{"formula": "ZrAuCuAl", "sg": "F-43m", "case": "on the lattice of ZrNiCuAl", "xc": "DFT-PBEsol", "remark": "doubtful", "mean Fermi velocity [10⁵ m/s]": 6.479}
{"formula": "cubic sodium strontium osmium oxide Na2SrOsO6", "sg": "#225", "xc": "DFT (r2SCAN)", "volume [Å³ per atom]": 15.2}